Simulation summary

We ran GGA-PBEsol on a (110)-oriented RuCuAl2 surface (space group Fm-3m) (8.4 Å film) and found that its electronic density of states near the Fermi level (within about 0.2 eV) is 0.411 states/eV per atom. When CsRb2Cr3Se6 (space group Cm) is calculated with mBEEF (remark: doubtful), the CBM effective mass is 0.51 m₀. When AuAsTe (space group Pca21) is calculated with rVV10, the modulus of rigidity (Hill average) is 16.17 GPa, the polycrystalline Young's modulus (Hill) is 42.66 GPa and the Hill-averaged Poisson ratio is 0.319. We ran LDA on Y2S3 (space group Pnma) and found that its calculated min. direct gap is 0.496 eV. In the lab, Y2S3 (monoclinic, P21/m) shows a band gap of 2.58 eV.